Relaxed structures from a DFT study of Si on Ga's site at the Sb core of the 30° Shockley partial in GaSb (F-43m)

They can include metastable forms and reference structures, such as a clean host or a free molecule. Learned potentials proposed many of the starting structures, and made any amorphous part.

The defect in the dipole's cell (Ga287Sb288Si, net moment 1 μB), relaxed in r2SCAN:
576
Lattice="23.1983 -21.2788 1.0439 21.9976 21.2788 -0.9209 0 0 17.3492" pbc="T T T"
Sb 13.518 10.177 -0.39
Ga 31.076 11.06 -0.309
Sb 18.605 6.636 -0.201
Sb 26.13 6.623 -0.164
Ga 21.116 7.512 -0.164
Ga 28.625 7.503 -0.22
Sb 21.091 10.169 -0.175
Sb 28.593 10.156 -0.224
Ga 16.044 11.052 -0.249
Ga 23.598 11.051 -0.168
Sb 16.073 13.717 -0.218
Ga 26.105 14.599 -0.16
Ga 18.665 3.982 -0.13
Ga 26.201 3.97 -0.107
Sb 23.604 13.709 -0.128
Ga 18.597 14.596 -0.141
Sb 18.664 17.253 -0.051
Sb 26.161 17.255 -0.066
Ga 16.418 0.439 0.048
Ga 23.829 0.432 0.048
Ga 21.186 18.154 -0.021
Sb 13.953 -0.453 0.09
Ga 14.02 -3.1 0.309
Ga 29.065 -3.098 0.262
Sb 31.694 -7.505 0.432
Sb 34.228 -3.878 0.432
Ga 11.594 -6.799 0.534
Ga 34.212 -6.564 0.534
Sb 11.579 -4.164 0.541
Sb 9.076 -7.585 0.64
Ga 6.651 -3.086 0.768
Ga 36.775 -3.037 0.93
Sb 6.718 -0.423 0.979
Ga 4.259 0.47 1.052
Sb 44.592 -0.458 1.188
Ga 42.118 0.446 1.25
Sb 4.573 3.117 1.31
Sb 36.935 -0.392 1.409
Ga 7.131 3.973 1.384
Sb 7.185 6.639 1.483
Ga 37.317 4.054 1.623
Sb 37.356 6.692 1.659
Ga 9.72 7.494 1.685
Sb 12.327 2.998 1.829
Sb 34.832 3.219 1.826
Ga 32.362 7.559 1.8
Sb 32.343 10.198 1.829
Ga 12.257 11.095 1.751
Ga 14.839 3.946 1.94
Sb 14.8 6.614 1.858
Sb 29.887 6.632 1.938
Sb 17.309 10.168 1.933
Ga 29.947 3.976 2.005
Sb 22.377 6.627 2.013
Ga 17.32 7.505 1.952
Ga 24.879 7.508 2.006
Sb 24.851 10.165 1.996
Ga 19.826 11.049 1.99
Ga 27.351 11.047 1.955
Sb 19.843 13.709 2.03
Sb 27.345 13.705 1.992
Ga 22.354 14.597 2.05
Sb 10.272 -0.733 2.086
Sb 32.52 -0.437 2.13
Sb 19.941 3.093 2.061
Sb 27.463 3.086 2.064
Ga 22.444 3.972 2.074
Sb 22.41 17.254 2.14
Ga 24.916 18.16 2.116
Sb 25.131 -0.455 2.206
Ga 20.089 0.443 2.23
Ga 27.623 0.433 2.165
Sb 17.6 -0.447 2.269
Ga 12.667 0.37 2.253
Sb 20.263 -18.167 2.384
Ga 22.767 -17.267 2.351
Sb 22.835 -14.611 2.431
Ga 25.345 -13.725 2.442
Ga 22.832 -6.641 2.437
Sb 22.768 -3.987 2.364
Ga 17.755 -3.098 2.386
Ga 25.271 -3.107 2.37
Ga 17.85 -13.71 2.495
Sb 17.856 -11.06 2.52
Sb 25.37 -11.067 2.472
Ga 20.354 -10.177 2.472
Ga 27.886 -10.188 2.519
Sb 20.331 -7.524 2.452
Sb 27.878 -7.529 2.491
Ga 15.321 -6.658 2.529
Sb 15.271 -4.003 2.465
Sb 30.353 -3.981 2.474
Ga 32.863 -3.055 2.528
Ga 30.394 -6.641 2.573
Sb 32.944 -11.103 2.682
Ga 12.853 -10.234 2.659
Sb 12.846 -7.591 2.692
Sb 35.479 -7.503 2.738
Si 10.341 -3.233 2.669
Ga 34.809 0.705 2.66
Ga 7.853 -6.722 2.837
Sb 7.88 -4.057 2.899
Ga 38.012 -6.654 2.982
Sb 38.067 -3.993 3.072
Ga 40.617 -3.127 3.17
Sb 3.054 -0.453 3.219
Ga 8.106 0.412 3.156
Ga 0.579 0.455 3.287
Sb 40.888 -0.472 3.404
Ga 38.422 0.392 3.506
Sb 8.425 3.055 3.553
Sb 38.539 3.084 3.735
Ga 36.113 7.555 3.848
Ga 10.988 3.877 3.92
Sb 10.993 6.569 3.889
Sb 13.518 10.176 3.948
Ga 33.626 4.168 3.986
Sb 33.591 6.776 3.981
Ga 13.513 7.496 4
Ga 31.093 11.037 4.027
Sb 18.597 6.627 4.137
Ga 28.634 7.511 4.112
Sb 28.597 10.163 4.113
Ga 16.04 11.059 4.089
Sb 16.062 13.726 4.123
Sb 16.145 3.083 4.152
Sb 31.209 3.089 4.157
Ga 18.66 3.971 4.208
Ga 26.204 3.967 4.227
Sb 26.14 6.622 4.17
Ga 21.109 7.507 4.173
Sb 21.088 10.164 4.159
Ga 23.596 11.048 4.168
Sb 23.606 13.707 4.206
Ga 18.587 14.596 4.202
Ga 26.11 14.594 4.18
Sb 26.167 17.253 4.247
Ga 31.277 0.407 4.308
Sb 23.712 3.086 4.252
Sb 18.644 17.254 4.299
Ga 21.163 18.154 4.322
Sb 21.39 -0.45 4.384
Sb 28.808 -0.457 4.388
Ga 16.296 0.439 4.417
Ga 23.877 0.435 4.366
Sb 23.999 -18.16 4.514
Ga 26.522 -17.261 4.528
Ga 21.508 -3.102 4.522
Sb 13.794 -0.475 4.522
Ga 19.022 -17.273 4.572
Sb 19.085 -14.616 4.644
Sb 26.596 -14.604 4.615
Ga 21.585 -13.725 4.608
Sb 21.601 -11.068 4.638
Ga 24.107 -10.184 4.636
Sb 24.09 -7.528 4.615
Ga 26.6 -6.652 4.643
Ga 19.08 -6.644 4.621
Sb 19.016 -3.992 4.552
Sb 26.543 -3.997 4.563
Ga 14.011 -3.117 4.622
Ga 29.05 -3.102 4.605
Ga 29.122 -13.728 4.681
Sb 29.158 -11.063 4.702
Ga 16.608 -10.183 4.698
Sb 16.586 -7.534 4.684
Sb 14.122 -11.089 4.797
Ga 31.684 -10.182 4.822
Sb 31.699 -7.504 4.767
Ga 11.555 -6.704 4.849
Sb 34.247 -3.881 4.767
Ga 34.22 -6.567 4.867
Sb 11.523 -4.026 4.859
Sb 9.075 -7.593 4.994
Ga 6.674 -3.124 5.14
Ga 36.817 -3.081 5.246
Ga 34.897 0.699 5.173
Sb 6.831 -0.466 5.306
Ga 4.351 0.461 5.374
Sb 44.511 -0.457 5.558
Ga 42.032 0.447 5.637
Sb 4.586 3.116 5.641
Sb 37.18 -0.463 5.691
Ga 7.133 3.983 5.704
Sb 7.188 6.646 5.809
Ga 37.344 4.057 5.919
Sb 37.366 6.694 5.993
Ga 9.722 7.497 6.018
Sb 34.874 3.197 6.075
Ga 12.256 11.097 6.087
Sb 12.318 3.026 6.18
Sb 14.799 6.617 6.2
Ga 32.355 7.568 6.186
Sb 32.342 10.204 6.192
Ga 14.845 3.95 6.286
Ga 29.938 3.981 6.303
Sb 22.377 6.623 6.347
Sb 29.881 6.636 6.277
Ga 17.32 7.505 6.29
Ga 24.878 7.5 6.338
Sb 17.31 10.167 6.266
Sb 24.841 10.153 6.332
Ga 19.828 11.045 6.325
Ga 27.339 11.028 6.295
Sb 27.325 13.678 6.336
Sb 32.746 -0.38 6.411
Sb 19.947 3.09 6.395
Sb 27.456 3.086 6.404
Ga 22.447 3.97 6.41
Sb 19.847 13.704 6.362
Ga 22.357 14.594 6.383
Ga 24.925 18.158 6.442
Sb 17.648 -0.456 6.546
Ga 20.127 0.441 6.529
Ga 27.576 0.432 6.546
Sb 22.417 17.251 6.464
Sb 25.099 -0.459 6.568
Sb 20.247 -18.165 6.728
Ga 22.755 -17.265 6.695
Sb 22.766 -3.99 6.706
Ga 17.748 -3.108 6.706
Ga 25.267 -3.11 6.71
Ga 12.56 0.419 6.736
Sb 22.827 -14.608 6.772
Ga 17.857 -13.707 6.827
Ga 25.339 -13.717 6.782
Sb 25.37 -11.059 6.81
Ga 20.355 -10.177 6.812
Sb 20.329 -7.525 6.795
Sb 27.887 -7.518 6.828
Ga 22.83 -6.643 6.777
Sb 15.264 -4.018 6.786
Sb 30.376 -3.958 6.806
Sb 17.857 -11.058 6.858
Ga 27.888 -10.179 6.859
Ga 15.327 -6.67 6.856
Ga 30.407 -6.624 6.906
Ga 32.891 -3.016 6.85
Sb 32.944 -11.101 7.018
Ga 12.853 -10.235 6.967
Sb 12.848 -7.594 6.971
Sb 35.473 -7.501 7.08
Ga 10.286 -3.245 7.141
Ga 7.819 -6.735 7.185
Ga 38.003 -6.651 7.333
Sb 7.812 -4.097 7.282
Sb 38.046 -3.987 7.439
Ga 40.59 -3.115 7.521
Sb 3.072 -0.451 7.513
Ga 7.922 0.487 7.547
Ga 0.604 0.458 7.585
Sb 10.28 -0.657 7.747
Sb 40.763 -0.451 7.799
Ga 38.277 0.484 7.944
Sb 8.389 3.098 7.899
Sb 38.509 3.144 8.089
Sb 10.985 6.582 8.231
Ga 36.111 7.557 8.183
Ga 10.978 3.896 8.269
Ga 33.641 4.004 8.298
Sb 33.626 6.661 8.308
Ga 13.51 7.502 8.339
Sb 13.518 10.18 8.284
Ga 16.044 11.053 8.424
Ga 31.076 11.06 8.367
Sb 16.172 3.088 8.488
Sb 31.174 3.118 8.483
Ga 18.675 3.984 8.543
Sb 18.607 6.637 8.473
Sb 26.13 6.622 8.51
Ga 21.118 7.511 8.51
Ga 28.625 7.5 8.454
Sb 21.088 10.166 8.499
Sb 28.593 10.152 8.452
Ga 23.594 11.046 8.506
Sb 16.072 13.718 8.455
Sb 23.594 13.702 8.546
Ga 18.595 14.595 8.532
Ga 26.094 14.588 8.519
Ga 31.404 0.475 8.554
Sb 23.71 3.083 8.592
Ga 26.202 3.969 8.566
Sb 26.12 17.243 8.6
Sb 18.66 17.253 8.622
Sb 21.352 -0.452 8.732
Sb 28.911 -0.448 8.686
Ga 23.838 0.43 8.717
Ga 16.465 0.451 8.717
Ga 21.182 18.153 8.652
Sb 24.006 -18.159 8.845
Sb 14.02 -0.482 8.789
Ga 19.017 -17.267 8.918
Ga 26.526 -17.259 8.859
Sb 26.598 -14.603 8.946
Ga 21.58 -13.722 8.949
Sb 18.999 -3.992 8.888
Sb 26.552 -3.987 8.899
Ga 21.494 -3.104 8.858
Ga 29.064 -3.098 8.937
Sb 19.078 -14.609 8.987
Ga 29.125 -13.733 9.016
Sb 21.603 -11.065 8.977
Sb 29.158 -11.066 9.039
Ga 16.597 -10.19 9.037
Ga 24.109 -10.18 8.976
Sb 16.573 -7.539 9.026
Sb 24.096 -7.523 8.953
Ga 19.066 -6.645 8.961
Ga 26.607 -6.643 8.979
Ga 14.04 -3.143 8.968
Sb 14.101 -11.074 9.135
Sb 31.693 -7.502 9.106
Sb 34.229 -3.877 9.107
Ga 31.682 -10.18 9.158
Ga 11.61 -6.827 9.18
Ga 34.212 -6.563 9.208
Sb 11.631 -4.213 9.17
Sb 9.082 -7.587 9.326
Ga 6.605 -3.126 9.468
Ga 36.776 -3.037 9.605
Sb 6.647 -0.452 9.651
Ga 4.209 0.484 9.738
Sb 44.575 -0.458 9.871
Ga 42.105 0.448 9.929
Sb 4.566 3.125 9.987
Sb 36.935 -0.391 10.084
Ga 7.122 3.992 10.064
Sb 7.18 6.654 10.158
Ga 37.316 4.057 10.301
Sb 37.354 6.697 10.34
Ga 9.718 7.505 10.362
Ga 12.258 11.099 10.425
Sb 12.364 3.051 10.497
Sb 34.832 3.219 10.502
Sb 14.815 6.638 10.533
Ga 32.361 7.561 10.475
Sb 32.344 10.2 10.506
Ga 14.872 3.978 10.616
Sb 29.887 6.632 10.613
Ga 17.333 7.519 10.627
Sb 17.314 10.177 10.607
Ga 27.342 11.036 10.629
Sb 10.374 -0.672 10.689
Sb 19.947 3.093 10.735
Sb 27.462 3.086 10.739
Ga 22.447 3.972 10.748
Ga 29.947 3.977 10.68
Sb 22.377 6.626 10.688
Ga 24.878 7.504 10.68
Sb 24.845 10.158 10.67
Ga 19.83 11.054 10.665
Sb 19.843 13.712 10.705
Sb 27.335 13.687 10.665
Ga 22.353 14.597 10.726
Sb 32.519 -0.437 10.805
Ga 27.622 0.432 10.84
Sb 22.402 17.253 10.816
Ga 24.905 18.156 10.795
Sb 17.638 -0.451 10.933
Sb 25.131 -0.455 10.882
Ga 12.747 0.442 10.898
Ga 20.117 0.444 10.898
Ga 22.762 -17.264 11.028
Sb 22.764 -3.987 11.04
Ga 25.268 -3.107 11.046
Sb 20.259 -18.166 11.06
Sb 22.832 -14.609 11.107
Ga 25.342 -13.722 11.119
Sb 25.369 -11.065 11.148
Ga 20.351 -10.176 11.148
Sb 20.328 -7.523 11.129
Ga 22.83 -6.64 11.112
Sb 15.279 -4.013 11.143
Sb 30.352 -3.98 11.15
Ga 17.758 -3.104 11.059
Ga 17.849 -13.708 11.172
Sb 17.853 -11.058 11.198
Ga 27.885 -10.186 11.195
Sb 27.877 -7.527 11.166
Ga 15.321 -6.665 11.203
Ga 30.394 -6.64 11.248
Ga 32.863 -3.054 11.203
Ga 12.853 -10.227 11.334
Ga 10.342 -3.262 11.288
Ga 34.809 0.706 11.336
Sb 32.943 -11.094 11.356
Sb 12.844 -7.587 11.364
Sb 35.479 -7.5 11.413
Ga 7.828 -6.713 11.51
Sb 7.847 -4.071 11.572
Ga 38.013 -6.653 11.657
Sb 38.07 -3.992 11.747
Ga 8.12 0.451 11.704
Ga 40.62 -3.127 11.847
Sb 3.035 -0.456 11.903
Ga 0.565 0.458 11.967
Sb 40.884 -0.472 12.085
Ga 38.419 0.392 12.184
Sb 8.439 3.071 12.213
Sb 38.539 3.084 12.411
Ga 36.109 7.568 12.528
Ga 11.006 3.896 12.591
Sb 10.997 6.583 12.56
Sb 13.521 10.184 12.623
Ga 33.626 4.17 12.662
Sb 33.59 6.778 12.657
Ga 13.519 7.505 12.675
Ga 31.094 11.054 12.699
Sb 16.161 3.094 12.827
Sb 31.208 3.091 12.832
Sb 18.604 6.634 12.812
Sb 26.141 6.624 12.846
Ga 21.114 7.511 12.848
Ga 28.635 7.516 12.788
Sb 21.091 10.168 12.835
Sb 28.599 10.167 12.787
Ga 16.044 11.064 12.764
Ga 23.597 11.051 12.843
Sb 16.064 13.73 12.799
Sb 23.712 3.087 12.929
Ga 18.671 3.979 12.883
Ga 26.204 3.969 12.903
Sb 23.607 13.708 12.881
Ga 18.589 14.599 12.879
Ga 26.11 14.598 12.85
Sb 26.16 17.256 12.928
Ga 23.878 0.435 13.044
Ga 31.276 0.408 12.984
Sb 18.648 17.256 12.978
Ga 21.17 18.154 13.005
Sb 13.863 -0.475 13.136
Sb 28.806 -0.456 13.064
Sb 21.391 -0.449 13.066
Ga 16.342 0.449 13.066
Sb 23.996 -18.159 13.189
Ga 19.021 -17.272 13.249
Ga 26.519 -17.259 13.207
Sb 19.009 -3.989 13.235
Sb 26.541 -3.996 13.238
Ga 21.503 -3.101 13.2
Sb 19.084 -14.614 13.321
Sb 26.595 -14.603 13.291
Ga 21.583 -13.724 13.285
Sb 21.6 -11.066 13.314
Ga 24.106 -10.182 13.313
Sb 24.089 -7.527 13.291
Ga 26.599 -6.651 13.32
Ga 19.075 -6.641 13.299
Ga 14.016 -3.124 13.301
Ga 29.049 -3.101 13.281
Ga 29.12 -13.724 13.36
Sb 29.158 -11.06 13.378
Ga 16.604 -10.178 13.377
Sb 16.581 -7.53 13.365
Sb 31.699 -7.502 13.442
Sb 34.248 -3.88 13.442
Sb 14.115 -11.074 13.481
Ga 31.684 -10.18 13.5
Ga 11.559 -6.663 13.517
Ga 34.22 -6.566 13.543
Sb 11.538 -4.004 13.527
Sb 9.08 -7.576 13.657
Ga 6.666 -3.13 13.78
Ga 34.896 0.699 13.849
Ga 36.818 -3.081 13.921
Sb 6.896 -0.467 13.907
Ga 4.403 0.455 14.016
Sb 44.513 -0.457 14.241
Ga 42.033 0.448 14.317
Sb 4.593 3.112 14.311
Sb 37.178 -0.463 14.368
Ga 7.139 3.977 14.377
Sb 7.193 6.643 14.481
Ga 37.343 4.059 14.594
Sb 37.365 6.697 14.668
Ga 9.726 7.495 14.696
Sb 12.337 3.046 14.837
Sb 34.874 3.198 14.75
Ga 12.258 11.098 14.764
Sb 14.808 6.629 14.874
Ga 32.355 7.574 14.86
Sb 17.315 10.174 14.942
Sb 32.341 10.212 14.864
Ga 14.855 3.965 14.958
Ga 29.938 3.984 14.979
Sb 22.377 6.625 15.023
Sb 29.881 6.64 14.952
Ga 17.327 7.514 14.964
Ga 24.879 7.503 15.013
Sb 24.844 10.157 15.007
Ga 27.342 11.035 14.967
Ga 19.832 11.051 15.001
Sb 19.853 13.709 15.039
Sb 27.331 13.686 15.007
Sb 32.745 -0.38 15.086
Sb 19.946 3.092 15.073
Sb 27.456 3.088 15.08
Ga 22.446 3.971 15.086
Ga 22.364 14.599 15.059
Sb 22.431 17.256 15.148
Ga 24.943 18.162 15.126
Sb 25.096 -0.457 15.248
Sb 17.638 -0.45 15.23
Ga 20.12 0.443 15.21
Ga 27.574 0.434 15.223
Ga 12.572 0.425 15.273
Sb 20.248 -18.165 15.403
Ga 22.756 -17.265 15.372
Sb 22.829 -14.609 15.447
Sb 22.765 -3.988 15.382
Ga 17.742 -3.101 15.393
Ga 25.266 -3.108 15.386
Ga 17.856 -13.705 15.503
Ga 25.34 -13.717 15.459
Sb 17.856 -11.056 15.535
Sb 25.371 -11.059 15.485
Ga 20.354 -10.174 15.488
Ga 27.889 -10.18 15.536
Sb 20.327 -7.522 15.471
Sb 27.888 -7.518 15.503
Ga 15.319 -6.657 15.536
Ga 22.828 -6.641 15.454
Sb 15.254 -4.005 15.479
Sb 30.376 -3.959 15.48
Ga 32.891 -3.016 15.525
Ga 30.407 -6.624 15.581
Sb 32.946 -11.102 15.694
Ga 12.845 -10.205 15.653
Sb 12.83 -7.556 15.656
Sb 35.474 -7.501 15.755
Ga 7.822 -6.715 15.845
Ga 10.298 -3.208 15.768
Sb 7.828 -4.075 15.93
Ga 38.004 -6.65 16.009
Sb 38.048 -3.986 16.115
Ga 40.592 -3.116 16.197
Sb 10.364 -0.635 16.243
Sb 3.116 -0.447 16.171
Ga 7.992 0.463 16.171
Ga 0.637 0.455 16.251
Sb 40.764 -0.452 16.476
Ga 38.278 0.483 16.619
Sb 8.399 3.082 16.563
Sb 38.511 3.142 16.761
Ga 10.981 3.876 16.936
Sb 10.989 6.568 16.904
Ga 36.11 7.56 16.856
Ga 33.641 4.005 16.972
Sb 33.626 6.663 16.98
Ga 13.509 7.498 17.013
Ga 31.404 0.475 17.228
Sb 16.162 3.083 17.164
Sb 31.175 3.119 17.158
Sb 23.708 3.084 17.268
Sb 21.34 -0.45 17.415
Sb 28.912 -0.448 17.361
Sb 24.014 -18.161 17.518
Ga 26.536 -17.264 17.532
Ga 21.495 -3.101 17.536
Ga 19.018 -17.268 17.593
Sb 26.603 -14.607 17.619
Ga 21.582 -13.723 17.624
Sb 24.097 -7.524 17.627
Ga 19.064 -6.641 17.637
Sb 19 -3.987 17.568
Sb 26.553 -3.987 17.573
Sb 19.08 -14.611 17.66
Ga 29.132 -13.741 17.691
Sb 21.604 -11.066 17.651
Sb 29.161 -11.072 17.713
Ga 16.596 -10.186 17.713
Ga 24.11 -10.18 17.651
Sb 16.569 -7.533 17.7
Ga 26.608 -6.643 17.654
Sb 14.1 -11.069 17.808
Ga 31.684 -10.183 17.834
